formula; symmetry; functional; largest local moment [Bohr magnetons]; μ_0M_s [T]; absolute spin polarisation at the Fermi level [%]
Sr2HfZn; I4/mmm; r²SCAN; 1.19; 0.00; 0.00